sodium metasilicate (Na2SiO3) (space group Cmc21, #36) by a calculation of effective masses (r²SCAN on HSE06's structure, without spin-orbit coupling) => ⟨m_h*⟩ 4.46 m_0, m*_DOS,e 0.48 m_0, effective electron mass m_n* in the direction of lowest mass 0.47 m_0, m*_e along the heaviest axis 0.49 m_0, vertical energy gap from the conduction band edge to the next band up 4.15 eV, density of states effective mass of holes m_dh 8.53 m_0
Zn2Si2O11P2 (space group P1, #1) by r2SCAN => total magnetic moment per atom 0.00 Bohr magnetons per atom
CsIrAs (space group P4/nmm) by r²SCAN+rVV10 => total magnetic moment per atom 0.00 Bohr magnetons per atom
Zr2Mg2Se2S3 (space group P-3m1, #164) by r2SCAN => density ρ 4.37 g/cm³, decomposition energy (negative if stable) 113 meV per atom, cohesive energy 4.77 eV/atom, density of states at the Fermi level 0.37 per eV per atom
MgCu2-type Pt2Y by r2SCAN => density ρ 14.23 g/cm³, decomposition energy (negative if stable) 45 meV per atom, cohesive energy 6.33 eV/atom, density of states at the Fermi level 0.45 per eV per atom
LiRh2P (space group Fm-3m) by a learned potential, at 300 K with vibrations, on a structure that the potential relaxed and DFT didn't => MLIP atomic volume at room temperature with phonon contributions 11.67 A^3/atom
HfAc2O5 (space group Pnma, #62) by r2SCAN => average volume per atom 14.4 A^3/atom
BiCaO2I (space group I4mm, #107) by DD-r²SCANH with spin-orbit coupling => computed band-gap energy 3.13 eV